DFT results

Q: What does DFT (PBEsol) give for a neutral Sn vacancy (5-fold site) in Sn₃GaPd₄Y₂ [P4̄m2] (30-atom cell, from the pure elements)?
A: The formation energy is 1.72 eV.

Task: estimate the PET-OMat-S (machine-learned potential) result for a neutral Pt-on-Ti antisite defect in PtTiSTe₃ [P3m1] (24-atom cell, from the pure elements) (remark: doubtful: it includes the strain energy of another functional's geometry).
Answer: formation energy 2.07 eV

Q: What does DFT (r2SCAN) give for a neutral Si vacancy (next to 4 Si) in SnSi₃ [P4̄m2] (32-atom cell, Si-rich) (remark: doubtful)?
A: The formation energy is 3.72 eV.

Q: What does DFT (r2SCAN) give for a neutral Hf-on-Al antisite defect (site 2 of 2) in Al₃Au₂RhZrHf₂ [Amm2] (36-atom cell, from the pure elements)?
A: The formation energy is 1.38 eV.

Task: estimate the DFT (PBEsol) result for a neutral C interstitial defect in SnHgSr [Cmc2₁] (24-atom cell, from the pure elements) (remark: doubtful: the cells may differ in a second way, such as a distortion that only some of them made, so their differences needn't come from the stated change).
Answer: formation energy 3.58 eV

Q: What does r2SCAN+rVV10 give for a neutral Ga vacancy (4-fold site) in Al₄Ga₃CuBa₂ [P4̄m2] (30-atom cell, from the pure elements)?
A: The formation energy is 1.48 eV.

Task: estimate the r2SCAN+SOC result for a neutral S interstitial in AuCu2GaS4 [I-42m] (32-atom cell, from the pure elements) (remark: doubtful: it includes the strain energy of another functional's geometry).
Answer: formation energy 1.34 eV

Q: What does DFT-LDA give for a neutral Bi self-interstitial in NaGeBiTe₃ [P3m1] (24-atom cell, from the pure elements) (remark: doubtful: it includes the strain energy of another functional's geometry)?
A: The formation energy is 2.20 eV.

Q: What does PET-OMat-S (machine-learned potential) give for a neutral Cl self-interstitial in MoNaCl₆ [R3̄] (32-atom cell, from the pure elements)?
A: The formation energy is 0.20 eV.

Task: estimate the AM05 result for a neutral Ag-on-Y antisite defect (site 2 of 2) in AgPd₁₂Y₃ [P4/mmm] (32-atom cell, from the pure elements) (remark: doubtful: it includes the strain energy of another functional's geometry).
Answer: formation energy 3.57 eV

Task: estimate the SevenNet-l3i5 (machine-learned potential) result for a neutral Sb vacancy (site 2 of 2) in Al3PAsSb [C222] (72-atom cell, from the pure elements).
Answer: formation energy 2.21 eV

Task: estimate the PET-OMAD-S (machine-learned potential) result for a neutral Cu vacancy (next to 6 Ag and 6 Cu) in Cu₇Ag₂ [P3̄1m] (27-atom cell, Ag-rich).
Answer: formation energy 0.92 eV

Q: What does DFT (r2SCAN) give for a neutral In vacancy (site 1 of 5) in In5GaAs6 [P3m1] (36-atom cell, from the pure elements) (remark: doubtful)?
A: The formation energy is 3.73 eV.

Task: estimate the PET-OMAD-S (machine-learned potential) result for a neutral Pt-on-Ga antisite (site 1 of 3) in Y2RuPt3Ga4 [P-4m2] (30-atom cell, from the pure elements).
Answer: formation energy 0.71 eV

Q: What does PET-OMat-S (machine-learned potential) give for a neutral P vacancy (next to 2 B) in AlB₂P₂As [Cmc2₁] (72-atom cell, from the pure elements)?
A: The formation energy is 2.64 eV.

Q: What does DFT (PBEsol) give for a neutral Al interstitial in InGa5AlSb7 [Cm] (28-atom cell, from the pure elements) (remark: doubtful)?
A: The formation energy is 1.75 eV.

Q: What does DFT (PBEsol) give for a neutral Sr vacancy in AlRuSr₂O₆ [Fm3̄m] (40-atom cell, from the pure elements) (remark: not the ground state)?
A: The formation energy is 6.94 eV.

Q: What does DFT (PBEsol) give for a neutral S vacancy (site 2 of 3) in a sheet of diantimony trisulfide (30-atom cell, S-rich)?
A: The formation energy is 0.99 eV.

Q: What does MACE-MPA-0 (machine-learned potential) give for a neutral Pt vacancy in In₂PtRhBa [P4/nmm] (30-atom cell, from the pure elements)?
A: The formation energy is 1.64 eV.

Q: What does TM give for a neutral Al self-interstitial in AlIn₂Sb₃ [Pmmn] (24-atom cell, from the pure elements) (remark: doubtful: it includes the strain energy of another functional's geometry)?
A: The formation energy is 0.91 eV.

Q: What does DFT (r2SCAN) give for a neutral Ir vacancy in In₄Ir₄Ba₃ [I4̄2m] (33-atom cell, from the pure elements)?
A: The formation energy is 0.91 eV.

Q: What does DFT (PBEsol) give for a neutral Fe vacancy (site 3 of 4) in Ni₇Co₅Fe₄ [P2/m] (32-atom cell, from the pure elements)?
A: The formation energy is 2.20 eV.

Q: What does SevenNet-l3i5 (machine-learned potential) give for a neutral Pd-on-Ti antisite defect (site 2 of 4) in Ni₃PdTi₈ [P4/mmm] (48-atom cell, from the pure elements)?
A: The formation energy is -1.08 eV.

Q: What does DFT (PBEsol) give for a neutral Ni vacancy (11-fold site) in Pd3Ni3Ag2Sn4 [P2/m] (24-atom cell, from the pure elements)?
A: The formation energy is 0.08 eV.